{"compound": "hexagonal Pt2Bi3", "space_group": "P63/mmc", "method": "revPBE", "DOS within ~0.4 eV of EF [states/eV per atom]": 0.493}
{"compound": "hexagonal ZrNb2", "space_group": "P-6m2", "method": "r2SCAN meta-GGA", "DOS within ~0.4 eV of EF [states/eV per atom]": 1.156}
{"compound": "tetragonal RbZn4As3", "space_group": "P4/mmm", "system": "Cs_Rb defect, 1-in-4 replacement", "method": "DFT (PBEsol)", "substitution energy E_sub [eV]": -0.12}
{"compound": "rhombohedral BiSbBr6", "space_group": "R3", "method": "PET-OMAD-S+D3(BJ) (machine-learned potential)", "stiffness matrix element C44 [GPa]": 8.20}
{"compound": "rhombohedral MgZnO2", "space_group": "R-3m", "system": "neutral V_O defect, 28-atom supercell, referenced to the pure elements", "method": "r2SCAN+D3(BJ)", "remark": "doubtful: it includes the strain energy of another functional's geometry", "defect formation enthalpy ΔHf [eV]": 5.81}
{"compound": "monoclinic In5GaSb6", "space_group": "Pm", "system": "Sn_In defect (site 5 of 5), 20% Sn doping", "method": "RPBE", "computed energy separation between the highest filled and lowest empty states [eV]": 0.000}
{"compound": "HfNiSi2", "space_group": "Pmn21", "method": "SevenNet-l3i5 (machine-learned potential)", "V/N [Å³/atom]": 14.4}
{"compound": "tetragonal FeCoPtNi", "space_group": "P4mm", "method": "DFT-LDA", "V/N [Å³/atom]": 11.6}
{"compound": "tetragonal Sr2TiRuO6", "space_group": "P4/mmm", "method": "AM05", "DOS within ~0.4 eV of EF [states/eV per atom]": 0.374}
{"compound": "trigonal MnNiTe2 (10-10) surface", "space_group": "P-3m1", "system": "film 7.0 angstroms in thickness", "method": "WC", "remark": "doubtful: it includes the strain energy of another functional's geometry", "γ_surf [J/m^2]": 0.67}
{"compound": "monoclinic RuRh (0 0 1) surface", "space_group": "C2/m", "system": "film 16.5 angstroms in thickness", "method": "DFT (PBEsol)", "work function φ [eV]": 5.14}
{"compound": "cubic NbC (0 0 1) surface", "system": "film 17.7 angstroms in thickness", "method": "DFT-LDA", "average nearest-neighbour interatomic distance [angstrom]": 2.176, "z_max − z_min of the slab's atomic positions [angstrom]": 15.61, "min. internuclear distance [angstrom]": 2.074}
{"compound": "orthorhombic SnSi3", "space_group": "Fmm2", "method": "r2SCAN meta-GGA", "lattice constant a [angstrom]": 4.027, "cell length b [angstrom]": 9.646, "cell parameter along the c axis [angstrom]": 10.18, "D_calc [g/cm³]": 3.408, "average nearest-neighbour interatomic distance [angstrom]": 2.420, "avg. distance from Sn to its 4 NNs [angstrom]": 2.591}
{"compound": "trigonal MoP", "space_group": "P3m1", "system": "neutral V_Mo defect, P-rich limit, 36-atom supercell", "method": "DFT (PBEsol)", "defect formation enthalpy ΔHf [eV]": 0.90}
{"compound": "Mg9Te8S", "space_group": "Cm", "system": "close pair", "method": "HSE06@PBE", "computed largest energy gap near the Fermi level [eV]": 3.079, "computed energy separation between the highest filled and lowest empty states [eV]": 3.079}
{"compound": "ZrCo6Ge6", "space_group": "P6/mmm", "method": "WC", "remark": "doubtful: the average over energy may be far from the value at the Fermi level itself, and can even change the other way", "DOS within ~0.4 eV of EF [states/eV per atom]": 0.731}